Simulation summary

Se substituting for N (next to 1 C) in CoC4N6 (Pnnm) (1 in 24) was studied in DFT (r2SCAN) (remark: doubtful), where its substitution energy equals 1.86 eV.